DFT results

With HSE, we obtain for a Si atom (bonded to 2 N at 1.75 to 1.78 Å and 2 Si at 2.32 to 2.33 Å; 1.2 Å into the Si from the interface) in a stack of Si₄O₅N₂-on-silicon system with (001) substrate orientation (remark: one small model of the interface) a Si IAO charge (ground state) of 0.85 e.